{"compound": "FePd7", "space_group": "Fm-3m", "system": "neutral Pd vacancy (next to 2 Fe and 10 Pd), 32-atom cell", "method": "r²SCAN+rVV10", "density of states within about 0.4 eV of the Fermi level [states/eV per atom]": 0.971, "spin polarisation near the Fermi level [%]": -46.32, "net spin moment of the cell [μB]": 23.96, "largest spin moment on one atom [μB]": 3.639}
{"compound": "rutile RuO2", "system": "Er replacing Ru, 1/8 substitution", "method": "DFT-PBEsol", "density of states within about 0.4 eV of the Fermi level [states/eV per atom]": 0.741, "spin polarisation near the Fermi level [%]": -18.05, "net spin moment of the cell [μB]": 2.342, "largest spin moment on one atom [μB]": 2.755}
{"compound": "WV₂IrO₈", "space_group": "Imm2", "system": "neutral missing oxygen atom (Va_{O}) (site 4 of 4), 36-atom simulation cell", "method": "DFT-PBEsol", "density of states within about 0.4 eV of the Fermi level [states/eV per atom]": 0.347, "spin polarisation near the Fermi level [%]": 51.80, "net spin moment of the cell [μB]": 5.813, "largest spin moment on one atom [μB]": 1.118}
{"compound": "LaYZnAl", "space_group": "F4̄3m", "system": "zirconium replacing lanthanum (Zr_{La}), 1 in every 8 substituted", "method": "rev-vdW-DF2", "density of states within about 0.4 eV of the Fermi level [states/eV per atom]": 0.741}
{"compound": "Nb2C", "space_group": "Pnma", "method": "AM05", "density of states within about 0.4 eV of the Fermi level [states/eV per atom]": 0.496}
{"compound": "Ta₇W₅", "space_group": "Cmmm", "method": "mBEEF", "density of states within about 0.4 eV of the Fermi level [states/eV per atom]": 0.812}
{"compound": "HfSc₁₇Ge₆N₆", "space_group": "Amm2", "method": "r²SCAN+D3(BJ)-ATM", "density of states within about 0.4 eV of the Fermi level [states/eV per atom]": 0.589}
{"compound": "BaSr2Ga2Al3", "space_group": "P63/mmc", "system": "Hg substituting for Ga, 1 in 8", "method": "optB88-vdW", "density of states within about 0.4 eV of the Fermi level [states/eV per atom]": 0.453}
{"compound": "Pd₁₃Si₂", "space_group": "P1̄", "method": "WC", "density of states within about 0.4 eV of the Fermi level [states/eV per atom]": 0.851}
{"compound": "VW₃Se₈", "space_group": "Pmm2", "method": "HSE06+D3(BJ)", "remark": "doubtful: the run may have ended in a false, metastable or unconverged electronic or spin state", "density of states within about 0.4 eV of the Fermi level [states/eV per atom]": 0.108}
{"compound": "CaAu10Cu2", "space_group": "P-1", "system": "neutral Au-on-Cu antisite, 26-atom cell", "method": "DFT-PBEsol", "density of states within about 0.4 eV of the Fermi level [states/eV per atom]": 0.275}
{"compound": "Sn₂Si₅C", "space_group": "Pm", "system": "neutral missing carbon atom (v_{C}), 32-atom simulation cell", "method": "HISS", "density of states within about 0.4 eV of the Fermi level [states/eV per atom]": 0.129}
{"compound": "Ti₂Sn", "space_group": "P6₃/mmc", "system": "lutetium replacing titanium (Lu_{Ti}) (11-fold site), 8.33% Lu-doped", "method": "DFT (r2SCAN)", "remark": "doubtful: the average over energy may be far from the value at the Fermi level itself, and can even change the other way", "density of states within about 0.4 eV of the Fermi level [states/eV per atom]": 0.857}
{"compound": "BaNbNiAs₂", "space_group": "I4̄m2", "method": "DFT (r2SCAN)", "density of states within about 0.4 eV of the Fermi level [states/eV per atom]": 0.663}
{"compound": "Sr₂Pt₃AuSi₄", "space_group": "P4̄m2", "system": "mercury replacing gold (Hg_{Au}), 1 in every 4 substituted", "method": "DFT (r2SCAN)", "density of states within about 0.4 eV of the Fermi level [states/eV per atom]": 0.389}
{"compound": "SnSi₅C₂Ge₄", "space_group": "P1", "system": "neutral missing germanium atom (v_{Ge}) (site 2 of 4), 24-atom simulation cell", "method": "GFN1-xTB (tight binding)", "density of states within about 0.4 eV of the Fermi level [states/eV per atom]": 0.210}